Calculations on N incorporated on the O sublattice (N_O) (next to 2 Hf and 1 Ti) in tetragonal ordered Hf0.5Ti0.5O2 [No. 113] (substituted fraction x = 1/16) with PBEsol yield a net spin moment of the cell of 1 μB and a largest spin moment on one atom of 0.482 μB. With PBEsol, we obtain for Cl substituting for S in Cu2ZnSiS2Te2 [Fmm2] (1 in 8) (remark: doubtful) a net spin moment of the cell of 0.323 μB and a largest spin moment on one atom of 0.034 μB. Calculations on Pb incorporated on the Au sublattice (Pb_Au) in tetragonal InAuRa2O4 [No. 123] (substituted fraction x = 1/4) with BEEF-vdW (remark: doubtful) yield a net spin moment of the cell of 0.333 μB and a largest spin moment on one atom of 0.070 μB. Calculations on a neutral Ni vacancy (V_Ni) in tetragonal NiPt2Mg [No. 123] (32-atom host supercell) with HISS (remark: doubtful) yield a net spin moment of the cell of 11.51 μB. With LDA, we obtain for a neutral native Nb interstitial (Nb_i) in monoclinic NbYO4 [No. 13] (24-atom host supercell) (remark: doubtful) a net spin moment of the cell of 0.413 μB and a largest spin moment on one atom of 0.147 μB. With r2SCAN, we obtain for Sb incorporated on the Hf sublattice (Sb_Hf) (site 1 of 2) in trigonal TiHf2Pb3O9 [No. 156] (substituted fraction x = 1/4) a net spin moment of the cell of 1.001 μB and a largest spin moment on one atom of 0.260 μB. With PBEsol, we obtain for Sr incorporated on the Zr sublattice (Sr_Zr) in orthorhombic ZrCaO3 [No. 62] (substituted fraction x = 1/8) a net spin moment of the cell of 2 μB and a largest spin moment on one atom of 0.416 μB. With TASK, we obtain for a neutral P vacancy (V_P) (next to 3 Al and 1 Ga) in tetragonal ordered Ga0.125Al0.875P [No. 111] (64-atom host supercell) a net spin moment of the cell of 1.004 μB and a largest spin moment on one atom of 0.288 μB.